DFT results

crystal, method, remark, result
SiHI2* → SiI2* + H* on Mo(111), RPBE//rev-vdW-DF2, "the path may rise further; only an estimate, as no saddle converged; further bonds break past the saddle", activation energy from the adsorbed reactant 0.00 eV
the reaction CH2NH* → CHNH* + H* on Ru(0001), rev-vdW-DF2, this method missed its lab check, activation energy from the adsorbed reactant 0.13 eV; apparent activation energy relative to the gas-phase reactant -1.82 eV